DFT results

When Ra$_4$NiRe$_2$O$_{12}$ (space group R-3m) is calculated with r²SCAN+U shifted to the HSE06 gap, the energy at which direct absorption first reaches 1 per micrometre is 3.56 eV, the calculated offset of the absorption onset above the band gap is 0.17 eV, the energy at which direct absorption first reaches 10 per micrometre is 3.69 eV, the 589 nm absorption coefficient due to k-conserving transitions is 0.00 per μm and the maximum theoretical PV efficiency for a 0.5-micrometer-thick absorber (direct absorption only) is 1.1 %.